Calculated properties

[PBEsol ΔSCF on HSE06 geometries] SiO2/Si(001) (model 2), O atom (bonded to 2 Si at 1.64 to 1.71 Å with an angle of 134°; 2.8 Å from the defect's centre; 2.1 Å into the Si from the interface) at a regular Si-Si bond with added H (charge +1; 1.9 Å into the Si from the interface) in a stack (remark: atoms' shifts narrowly missed their lab check; one small model of the interface): O 1s core-level shift (CLS) referenced to the same atom in the defect-free cell = 0.64 eV, O 1s initial-state shift referenced to the same atom without the defect = 0.62 eV, final-state (screening) contribution to the O 1s binding energy shift relative to the same atom in the defect-free structure = 0.02 eV
[r2SCAN ΔSCF on r2SCAN+rVV10 geometries] (111)-oriented CoSi2 with a bare surface ending in the atomic planes Si, Co, Si, O atom (bonded to C; one of 3 alike) of intact adsorbed Co(CO)3(NO), surface coverage 0.91 nm⁻² (remark: not checked against measurements; at best metastable, as a reacted form is lower): O 1s core-level shift (CLS) from O bound to C in gas-phase Co(CO)3(NO) after conversion to the vacuum scale by adding the adsorbate-free surface's work function = -1.95 eV, O 1s XPS shift due to initial-state effects, relative to C-bound O in Co(CO)3(NO) vapor, after adding the work function of the surface without adsorbate = 0.30 eV, electronic relaxation part of the work-function-corrected oxygen 1s XPS shift vs. O attached to C in Co(CO)3(NO) vapour (Φ of the adsorbate-free surface added) = -2.25 eV
[HSE06 ΔSCF on r2SCAN geometries] amorphous multicomponent oxide with In, Ga and Zn cations in a mole ratio of 2:1:2, O atom (neighbours Ga at 1.79 Å (which has 4 O), Ga at 1.88 Å (3 O), Zn at 2.03 Å (6 O); 2.68 Å from the defect) at an O vacancy (charge 0; the missing O was bonded to 1 In and 2 Ga; nearest metals Ga at 1.2 Å, In at 1.9 Å, Ga at 2.1 Å, Ga at 3.3 Å and Zn at 3.4 Å) (remark: not checked against measurements; a learned potential made the glass; it may ionize in a larger cell): O 1s XPS binding energy shift vs. the mean over O atoms in the defect-free film = 0.02 eV
[r2SCAN ΔSCF on HSE06 geometries] Al2O3 on SiO2/Si(001), mean line of the regular O atoms inside the amorphous SiO2 on the channel's lower face in a stack (remark: one small model of the interface; includes this model's interface dipole): O 1s core-level shift relative to the mean binding energy inside the amorphous SiO2 on the channel's top face = -0.24 eV
[LAK ΔSCF on r2SCAN geometries] amorphous ternary oxide containing indium and zinc in a mole ratio of 1 to 3, O atom (neighbours Zn at 1.95 Å (which has 4 O), Zn at 2.12 Å (4 O), In at 2.13 Å (5 O), In at 2.15 Å (5 O)), melt-quench model no. 3, without defects (remark: not checked against measurements; a learned potential made the glass): O 1s XPS binding energy shift vs. the mean over O atoms in the defect-free film = -0.03 eV
[HSE06 ΔSCF] film of SiO2 on (001) Si0.75Ge0.25 fully strained to Si, O atom (bonded to 2 Si at 1.59 to 1.65 Å with an angle of 164°; 1.6 Å from the defect's centre; 0.4 Å into the amorphous SiO2 from the interface) at a Si dangling bond (backed by two Si and one O) (charge +1; 1.0 Å into the Si0.75Ge0.25 from the interface) in a stack (remark: atoms' shifts narrowly missed their lab check; one small model of the interface; the alloy is an ordered stand-in): O 1s core-level shift (CLS) referenced to the same atom in the defect-free cell = 0.89 eV
[r2SCAN ΔSCF on HSE06 geometries] ZrO2 on SiO2/Si(001), O atom (bonded to 4 Zr at 2.10 to 2.25 Å; 5.0 Å into the amorphous ZrO2 from the SiO2/ZrO2 interface nearest the channel's upper face) in a stack (remark: atoms' shifts narrowly missed their lab check; one small model of the interface; a final state kept from drawing electrons into an empty level; includes this model's interface dipole): O 1s core-level shift relative to the mean binding energy inside the amorphous SiO2 on the channel's top face = -1.35 eV
[r2SCAN ΔSCF] amorphous In-Ga-Zn oxide (In:Ga:Zn = 3:1:2), O atom (of a hydroxyl; neighbours Zn at 1.94 Å (which has 4 O), In at 2.13 Å (4 O); H at 1.023 Å; 1.02 Å from the defect) at interstitial H (charge -1; as a hydroxyl; nearest metals Zn at 2.5 Å, Ga at 2.6 Å, Zn at 2.6 Å, Zn at 2.6 Å and In at 2.7 Å) (remark: a learned potential made the glass; it may ionize in a larger cell; metals trap two of the electrons, and in HSE06 such forms are almost never as stable as charge +1; includes a lasting rearrangement of the glass; without the cell's charged background, about 0.2 eV higher per unit of positive charge): O 1s XPS binding energy shift vs. the mean over O atoms in the defect-free film = 0.42 eV
[LAK ΔSCF on r2SCAN geometries] amorphous In-Ga oxide (In:Ga = 2:1), O atom (neighbours Ga at 1.83 Å (which has 4 O), In at 2.12 Å (6 O), In at 2.18 Å (6 O)), defect-free, quenched sample 1 (remark: not checked against measurements; a learned potential made the glass): O 1s XPS binding energy shift vs. the mean over O atoms in the defect-free film = -0.29 eV
[HSE06 ΔSCF on r2SCAN geometries] amorphous multicomponent oxide with In, Ga and Zn cations in a mole ratio of 2:2:1, O atom (of a hydroxyl; neighbours Ga at 2.02 Å (which has 5 O), Zn at 2.07 Å (4 O), In at 2.48 Å (6 O); H at 0.979 Å; 0.98 Å from the defect) at interstitial H (charge +1; as a hydroxyl; nearest metals Ga at 2.5 Å, Zn at 2.6 Å, In at 2.8 Å, In at 2.8 Å and In at 3.0 Å) (remark: a learned potential made the glass; without the cell's charged background, about 0.2 eV higher per unit of positive charge): O 1s XPS binding energy shift vs. the mean over O atoms in the defect-free film = 1.72 eV
[r2SCAN ΔSCF on r2SCAN+rVV10 geometries] bare Rh(111), O atom (bonded to C, and to Rh of the surface; one of 3 alike) of intact adsorbed dicobalt hexacarbonyl tert-butylacetylene, coverage 1.01 per nm² (remark: not checked against measurements; at best metastable, as a reacted form is lower): core-level O 1s binding-energy shift (relative to O bonded to C in gaseous CCTBA, after adding the adsorbate-free surface's work function) = -3.57 eV, initial-state part of the O 1s shift (relative to O bonded to C in gaseous CCTBA, after adding the adsorbate-free surface's work function) = -0.52 eV, final-state (screening) part of the O 1s shift (relative to O bonded to C in gaseous CCTBA, after adding the adsorbate-free surface's work function) = -3.05 eV
[HSE06 ΔSCF on r2SCAN geometries] InGaZnO4 in the amorphous phase, O atom (neighbours Ga at 1.87 Å (which has 4 O), Zn at 1.94 Å (5 O), Zn at 2.07 Å (4 O)), melt-quench model no. 5, without defects (remark: not checked against measurements; a learned potential made the glass): O 1s XPS binding energy shift vs. the mean over O atoms in the defect-free film = -0.78 eV
[HSE06 ΔSCF on r2SCAN geometries] amorphous In-Ga-Zn oxide (In:Ga:Zn = 5:1:3), O atom (of those within 4 Å) whose 1s level changes most at an O vacancy (charge 0) (remark: not checked against measurements; a learned potential made the glass; some sites may ionize in a larger cell; some sites aren't minima in HSE06): O 1s ⟨ΔE_b⟩ over 15 sites (zero at the mean O binding energy of the film without defects) = -0.07 eV, ΔBE(O 1s) relative to the O mean in the defect-free film (min of 15 sites) = -1.10 eV, E_b(O 1s, highest of 15 sites) − E_b(O 1s, defect-free film mean) = 0.59 eV, site-to-site variation (1σ) in the O 1s core-level shift across 15 sites = 0.40 eV
[r2SCAN ΔSCF] amorphous ternary oxide containing indium and gallium in a mole ratio of 3 to 1, O atom (neighbours In at 2.12 Å (which has 5 O), In at 2.15 Å (5 O), In at 2.20 Å (5 O), In at 2.27 Å (6 O)), melt-quench model no. 4, without defects (remark: not checked against measurements; a learned potential made the glass): O 1s XPS binding energy shift vs. the mean over O atoms in the defect-free film = 0.29 eV
[r2SCAN ΔSCF] amorphous multicomponent oxide with In, Ga and Zn cations in a mole ratio of 4:2:3, hydroxyl's O at an O vacancy holding two H (charge +2) (remark: a learned potential made the glass; without the cell's charged background, about 0.2 eV higher per unit of positive charge): O 1s ⟨ΔE_b⟩ over 6 sites (zero at the mean O binding energy of the film without defects) = 1.64 eV, ΔBE(O 1s) relative to the O mean in the defect-free film (min of 6 sites) = 1.21 eV, E_b(O 1s, highest of 6 sites) − E_b(O 1s, defect-free film mean) = 2.10 eV
[r2SCAN ΔSCF] amorphous In-Ga-Zn oxide (In:Ga:Zn = 4:1:1), O atom (of a hydroxyl; neighbours In at 2.16 Å (which has 6 O), Zn at 2.21 Å (5 O), In at 2.40 Å (5 O); H at 1.002 Å; 1.0 Å from the defect) at interstitial H (charge -1; as a hydroxyl; nearest metals In at 2.6 Å, In at 2.6 Å, Zn at 2.7 Å, In at 2.8 Å and In at 2.8 Å) (remark: a learned potential made the glass; metals trap two of the electrons, and in HSE06 such forms are almost never as stable as charge +1; without the cell's charged background, about 0.2 eV higher per unit of positive charge): O 1s XPS binding energy shift vs. the mean over O atoms in the defect-free film = 0.43 eV
[PBEsol ΔSCF on r2SCAN geometries] alpha-SnO (P4/nmm), vacancy of Sn next to interstitial H, charge -1, atom: O with 3 Sn at 2.10 to 2.13 Å, 2.5 Å from the defect (remark: such values missed their lab check): O 1s core-level binding energy shift from the defect-free crystal = -0.57 eV
[HSE06 ΔSCF on r2SCAN+rVV10 geometries] β-Si3N4(0001) termination carrying 6.0 NH2 + 6.0 NH per nm², O atom (in C5MoO5; bonded to C; 5.4 Å above the adsorbate-free surface's top heavy atom) of the adsorbed product of the step Mo(CO)6 → Mo(CO)5* + CO, surface coverage 0.67 nm⁻² (remark: not checked against measurements; the product may have lower forms): core-level O 1s binding-energy shift (relative to O bonded to C in gaseous hexacarbonylmolybdenum) = -3.18 eV
[PBEsol ΔSCF on r2SCAN+rVV10 geometries] F/a-SiO2 at 4.1 F atoms nm⁻², O atom (in C3H6O; bonded to C, and to Si of the surface) of reacted acetone (inserted into a surface Si-O bond), surface coverage 0.69 nm⁻² (remark: not checked against measurements; one small patch, and a learned potential made the glass; the surface is metastable, as it has a lower form; other products may be lower): core-level O 1s binding-energy shift (relative to O bonded to C in gaseous acetone) = 0.39 eV
[r2SCAN ΔSCF on HSE06 geometries] amorphous HfO2 on amorphous SiO2, O atom (bonded to 1 H at 0.96 Å, 1 Si at 1.71 Å and 1 Hf at 2.24 Å; bonded to the added H; 1.8 Å into the amorphous SiO2 from the interface) at interstitial H (charge +1; 2.3 Å into the amorphous SiO2 from the interface) in a stack (remark: atoms' shifts narrowly missed their lab check; one small model of the interface; includes a wider rearrangement of the stack; atoms move off their sites): O 1s core-level shift (CLS) referenced to the same atom in the defect-free cell = 1.41 eV
[r2SCAN ΔSCF on r2SCAN+rVV10 geometries] adsorbate-free Al(111), O atom (bonded to O, and to Al of the surface; one of 2 alike) of intact adsorbed O3, surface coverage 0.91 nm⁻² (remark: not checked against measurements; at best metastable, as a reacted form is lower): O 1s binding energy shift relative to O bonded to O in gas-phase O3, after adding the work function of the adsorbate-free surface = -6.89 eV, initial-state part of the O 1s XPS chemical shift relative to oxygen bonded to one neighboring oxygen in O3 vapor (work function of the surface before adsorption added) = -2.23 eV, final-state contribution ΔE_final to the O 1s BE shift from O bonded to a neighboring O in gaseous O3 (vacuum-referenced by adding the adsorbate-free surface's work function) = -4.66 eV
[r2SCAN ΔSCF] amorphous In-Ga-Zn oxide (In:Ga:Zn = 2:1:1), O atom (of a hydroxyl; neighbours Zn at 1.97 Å (which has 4 O), In at 2.23 Å (6 O), In at 2.30 Å (5 O); H at 0.987 Å; 0.99 Å from the defect) at interstitial H (charge -1; as a hydroxyl; nearest metals Zn at 2.5 Å, Ga at 2.8 Å, In at 2.8 Å, In at 3.0 Å and In at 3.0 Å) (remark: a learned potential made the glass; it may ionize in a larger cell; metals trap two of the electrons, and in HSE06 such forms are almost never as stable as charge +1; without the cell's charged background, about 0.2 eV higher per unit of positive charge): O 1s XPS binding energy shift vs. the mean over O atoms in the defect-free film = 0.64 eV
[HSE06 ΔSCF on r2SCAN+rVV10 geometries] clean (-111)-oriented monoclinic HfO2 surface, O atom (bonded to H and C, and to Hf of the surface; donating an H bond to O) of intact adsorbed iPrOH, surface coverage 0.76 nm⁻² (remark: not checked against measurements): core-level O 1s binding-energy shift (relative to O bonded to H and C in gaseous iPrOH) = -0.81 eV
[LAK ΔSCF on r2SCAN geometries] amorphous In-Ga-Zn oxide (In:Ga:Zn = 1:4:1), O atom (of a hydroxyl; neighbours Ga at 1.90 Å (which has 5 O), Ga at 2.00 Å (6 O); H at 0.963 Å; 0.96 Å from the defect) at interstitial H (charge -1; as a hydroxyl; nearest metals Ga at 2.4 Å, Ga at 2.4 Å, Ga at 2.5 Å, In at 2.7 Å and In at 2.9 Å) (remark: a learned potential made the glass; metals trap two of the electrons, and in HSE06 such forms are almost never as stable as charge +1; includes a lasting rearrangement of the glass; without the cell's charged background, about 0.2 eV higher per unit of positive charge): O 1s XPS binding energy shift vs. the mean over O atoms in the defect-free film = 1.26 eV
[LAK ΔSCF on r2SCAN geometries] amorphous multicomponent oxide with In, Ga and Zn cations in a mole ratio of 3:1:1, O atom (neighbours Ga at 1.87 Å (which has 4 O), Ga at 1.91 Å (4 O), In at 2.22 Å (6 O), In at 2.46 Å (6 O); 2.22 Å from the defect) at an O vacancy (charge +2; the missing O was bonded to 1 In and 2 Ga; nearest metals Ga at 2.0 Å, In at 2.1 Å, Ga at 2.3 Å, Zn at 2.7 Å and In at 3.4 Å) (remark: not checked against measurements; a learned potential made the glass; without the cell's charged background, about 0.2 eV higher per unit of positive charge): O 1s XPS binding energy shift vs. the mean over O atoms in the defect-free film = 0.97 eV
[PBEsol ΔSCF on r2SCAN geometries] MIM capacitor with TiN(001) electrodes, amorphous HfO2 and amorphous SiO2 dielectrics and 1.7 added O per nm², O atom (bonded to 2 Si at 1.59 to 1.64 Å with an angle of 143°; 3.4 Å into the amorphous SiO2 from the electrode's outer plane) in a stack (remark: atoms' shifts narrowly missed their lab check; one small model of the interface; the shift's zero is unsure by a few tenths of an eV; includes this model's interface dipole): core-level shift (CLS) of O 1s from its mean binding energy in amorphous HfO2 between 3 and 5.5 Å from the metal = 1.11 eV, initial-state contribution to the O 1s core-level shift relative to the mean line in the amorphous HfO2 at 3 to 5.5 Å from the metal = -0.28 eV, final-state contribution to the O 1s core-level shift relative to the mean line in amorphous HfO2 3 to 5.5 Å from the metal = 1.39 eV
[r2SCAN ΔSCF] 4H-SiC, (H_i + O_C) complex, 4H polytype, charge +1, on the C site with 4 Si at 1.88 to 1.90 Å, atom: O with 3 Si at 1.76 to 1.97 Å, part of the defect (remark: such values missed their lab check): O 1s core-level shift with respect to O_C in the +2 charge state = -1.32 eV, initial-state component of the O 1s XPS chemical shift, referenced to oxygen substituting for carbon in the +2 charge state = -1.86 eV, final-state contribution to the O 1s core-level shift relative to O on the C site in charge state +2 = 0.54 eV
[r2SCAN ΔSCF on HSE06 geometries] Al2O3 on the In-terminated InAs(001) surface, O atom (bonded to 4 Al at 1.78 to 2.28 Å; 3.1 Å into the amorphous Al2O3 from the interface) in a stack (remark: atoms' shifts narrowly missed their lab check; one small model of the interface): O 1s chemical shift from the average binding energy in the bulk-like region of the amorphous Al2O3 = -0.55 eV
[r2SCAN ΔSCF on HSE06 geometries] HfO2 on SiO2/Si(001), O atom (bonded to 2 Si at 1.63 to 1.64 Å with an angle of 158°; 2.6 Å from the defect's centre; 0.1 Å into the Si from the Si/SiO2 interface at the channel's upper face) at interstitial H (charge 0; spin moment 1 μB; 0.2 Å into the Si from the Si/SiO2 interface at the channel's upper face) in a stack (remark: atoms' shifts narrowly missed their lab check; one small model of the interface; the mean of any spin-split line): O 1s core-level shift (CLS) referenced to the same atom in the defect-free cell = 0.13 eV
[HSE06 ΔSCF on r2SCAN geometries] ordered Hf0.5Zr0.5O2 (Pc), point defect Si_Hf, polar orthorhombic phase, Hf and Zr in alternate (001) planes, charge 0, atom: O with 2 Zr at 2.04 to 2.17 Å and 1 Hf at 2.07 Å, 2.4 Å from the defect (remark: such values missed their lab check): O 1s XPS chemical shift vs. the equivalent site in the defect-free crystal = -0.83 eV, O 1s core-level binding energy shift relative to the average over O sites in the perfect crystal = -0.59 eV
[PBEsol ΔSCF on r2SCAN geometries] wurtzite ZnO (P63mc), Sn on Zn's site next to interstitial H, charge +1, atom: O with 1 H at 0.98 Å and 3 Zn at 2.03 to 2.04 Å, 1.0 Å from the defect (remark: such values missed their lab check): O 1s core-level binding energy shift from the defect-free crystal = 1.58 eV
[PBEsol ΔSCF on HSE06 geometries] Si4O5N2/Si(001) stack, O atom (bonded to 2 Si at 1.67 to 1.70 Å with an angle of 151°; 1.4 Å from the defect's centre; 0.1 Å into the Si from the interface) at a Si vacancy (charge 0; 0.6 Å into the Si from the interface) in a stack (remark: atoms' shifts narrowly missed their lab check; one small model of the interface; atoms move off their sites): O 1s core-level shift (CLS) referenced to the same atom in the defect-free cell = -0.14 eV, O 1s initial-state shift referenced to the same atom without the defect = 0.43 eV, final-state (screening) contribution to the O 1s binding energy shift relative to the same atom in the defect-free structure = -0.57 eV